First-principles data

| Compound | Symmetry | System | Functional | Calculated E_g [eV] |
|---|---|---|---|---|
| MoZnB4 | Immm | - | HSE | 0.00 |
| CsKCa2Sb2 | P4mm | - | HSE | 2.10 |
| MgAs2O6 | P-31m | -2.4% uniaxial strain along [11-20], other dimensions held | HSE | 5.80 |
| MoRhCu4 | F-43m | - | r²SCAN | 0.00 |
| Ca2HfZrSbP3 | Pm | -0.5% biaxial strain in the (001) plane | TASK | 0.00 |
| InB3N4 | P-43m | -1% biaxial strain in the (111) plane | GGA-PBEsol | 3.33 |
| Ti3Mo3Al2 | Pmm2 | - | HSE | 0.00 |
| KNaTa2O6 | Fm-3m | -4.5% biaxial strain in the (001) plane | r²SCAN | 2.81 |